Calculated properties

crystal; case; functional; remark; energy measured from the polar state [meV per 10-atom cell]
one-layer-thick CuInP2S6 sheet with a CuInP2S6-type crystal structure; at +4% biaxial strain, in a form with the mobile ion in the middle plane, moved towards the phosphorus, on the polar form's lattice; r2SCAN meta-GGA; not checked against measurements; 335.88